compound; space group; case; theory; result
In5P3AsSb; Cm, no. 8; -; r²SCAN; lowest Γ-point phonon frequency excluding acoustic modes (imaginary reported as negative) 43.44 1/cm
BeCdGe2As4; I-4; -2% uniaxial strain along [001]; HSE; "unit cell dimension a 5.696 angstrom; unit-cell edge length c 10.98 angstrom; ρ 5.281 g/cc; mean NN distance 2.368 angstrom; smallest first-neighbour distance of germanium 2.422 angstrom; longest center-to-vertex distance in the Ge coordination polyhedron 2.462 angstrom"